Pt6Si2Ge [P-6] | PET-OMAD-S (machine-learned potential) | volume per atom: 14.6 Å3/atom
Ba2CaMoO6 [No. 225], (110) slab, 11.8 Å thin film | PBEsol | calculated bandgap: 2.03 eV
K3NdP2O8 [No. 11], neutral O vacancy (site 3 of 6), 28 atoms per supercell, pure elements as reference | PBEsol | E_form: 4.62 eV
CaAlSi, (11-20) thin film, about 10 Å thick, orientation given in the ordered crystal's axes, with barium in place of the outermost calcium | r²SCAN | density of states N(E) averaged over approximately E_F ± 0.2 eV: 0.384 states/eV per atom